Calculated properties

HSE06 predicts that Fr3CsH4O4 (space group P1) has a shear modulus (Hill average) of 4.81 GPa, a Young's modulus (Hill average) of 12.32 GPa, an energy of mixing from FrHO and CsHO in the Cmc21 structure of 0.825 meV/atom, a Poisson's ratio (Hill average) of 0.279, a longitudinal speed of sound in a polycrystal of 1.639 km/s and a transverse speed of sound in a polycrystal of 0.907 km/s. PET-OMat-S (machine-learned potential) gives Ca2NiAgC (space group P4/mmm) a shear modulus (Hill average) of 36.10 GPa, a Young's modulus (Hill average) of 91.76 GPa, an elastic constant C11 of 121.8 GPa, an elastic constant C12 of 20.22 GPa, an elastic constant C13 of 23.79 GPa and an elastic constant C33 of 255.3 GPa. SevenNet-0 (machine-learned potential) predicts that Sc3Hf5N8 (space group R-3m) has a shear modulus (Hill average) of 100.6 GPa, a Young's modulus (Hill average) of 265.0 GPa, an elastic constant C11 of 374.2 GPa, an elastic constant C12 of 172.0 GPa, an elastic constant C13 of 184.5 GPa and an elastic constant C33 of 345.0 GPa. PET-OMat-S (machine-learned potential) predicts that Y2Ir6B (space group Fm-3m) has a shear modulus (Hill average) of 113.4 GPa, a Young's modulus (Hill average) of 290.7 GPa, an elastic constant C11 of 347.8 GPa, an elastic constant C12 of 158.7 GPa, an elastic constant C44 of 128.0 GPa and a highest zone-centre vibration of the computed cell of 601.8 cm⁻¹. rVV10 predicts that V2CdBr6 (space group C2/m) (remark: not the ground state) has a shear modulus (Hill average) of 11.56 GPa, a Young's modulus (Hill average) of 30.03 GPa, a largest spin moment on one atom of 2.652 μB and a Poisson's ratio (Hill average) of 0.299. MACE-MPA-0 (machine-learned potential) predicts that CoAl5 (space group P-3m1) has a shear modulus (Hill average) of 34.17 GPa, a Young's modulus (Hill average) of 91.10 GPa, an elastic constant C11 of 135.9 GPa, an elastic constant C12 of 72.76 GPa, an elastic constant C13 of 62.23 GPa and an elastic constant C33 of 153.1 GPa. MACE-MPA-0 (machine-learned potential) gives MgPtO3 (space group R3c) a shear modulus (Hill average) of 72.59 GPa, a Young's modulus (Hill average) of 191.4 GPa, an elastic constant C11 of 270.8 GPa, an elastic constant C12 of 133.3 GPa, an elastic constant C13 of 135.1 GPa and an elastic constant C33 of 234.7 GPa. PET-MAD-S 1.6 (machine-learned potential) predicts that ZrIr2In (space group I4/mmm) has a shear modulus (Hill average) of 90.63 GPa, a Young's modulus (Hill average) of 235.7 GPa, an elastic constant C11 of 278.3 GPa, an elastic constant C12 of 133.8 GPa, an elastic constant C13 of 157.5 GPa and an elastic constant C33 of 330.5 GPa. SevenNet-0 (machine-learned potential) predicts that Y2CuGa (space group Fm-3m) has a shear modulus (Hill average) of 20.47 GPa, a Young's modulus (Hill average) of 55.54 GPa, an elastic constant C11 of 90.04 GPa, an elastic constant C12 of 52.08 GPa, an elastic constant C44 of 21.52 GPa and a Poisson's ratio (Hill average) of 0.357. PET-OMat-S (machine-learned potential) gives FeCo4Ni8 (space group C2/m) a shear modulus (Hill average) of 93.27 GPa, a Young's modulus (Hill average) of 239.1 GPa, a Poisson's ratio (Hill average) of 0.282, a longitudinal speed of sound in a polycrystal of 5.854 km/s, a transverse speed of sound in a polycrystal of 3.228 km/s and an elastic Debye temperature of 483.6 K. HSE06 predicts that AlPTe2Se2 (space group P1) has a shear modulus (Hill average) of 11.33 GPa, a Young's modulus (Hill average) of 27.73 GPa, a Poisson's ratio (Hill average) of 0.224, a longitudinal speed of sound in a polycrystal of 2.746 km/s, a transverse speed of sound in a polycrystal of 1.637 km/s and an elastic Debye temperature of 172.0 K. PET-OMAD-S (machine-learned potential) gives Ag2CdSnS4 (space group Pmn21) a shear modulus (Hill average) of 15.47 GPa, a Young's modulus (Hill average) of 42.63 GPa, a highest zone-centre vibration of the computed cell of 338.4 cm⁻¹, a Poisson's ratio (Hill average) of 0.378, a longitudinal speed of sound in a polycrystal of 3.962 km/s and a transverse speed of sound in a polycrystal of 1.755 km/s.